compound & symmetry & theory & formation energy per atom [eV/atom] \\
\hline
AgAu6Sc7O14 & R-3 & r2SCAN & -2.5 \\
Pt$_{17}$Mg$_{32}$ & #115 & r2SCAN & -0.7 \\
Dy$_{3}$SrSi$_{4}$ & #59 & r2SCAN+rVV10 & -0.8 \\
Y$_{6}$Sr$_{4}$Si$_{6}$O$_{25}$ & #174 & r2SCAN & -3.5 \\
LiFeSb2O7 & C2221 & r2SCAN+U & -1.8 \\
Be$_{3}$Zn$_{4}$H$_{4}$Te$_{5}$ & #1 & r2SCAN+rVV10 & -0.3 \\
Cr$_{3}$RbO$_{5}$ & #11 & r2SCAN & -2.3 \\
SnAuPt$_{4}$CoCa & #123 & r2SCAN & -0.5 \\